DFT results

Compound & Case & Functional & Remark & Equivalent sphere diameter below which it is more stable than the α (corundum, R-3c) phase (at that phase's density) [nm] \\
\hline
Wulff-shaped particle of θ (C2/m) Al2O3 & bare, from bulk and surface energies alone & r2SCAN on r2SCAN+rVV10 geometries & the same calculation in r2SCAN+rVV10 missed its lab check & 6.4 \\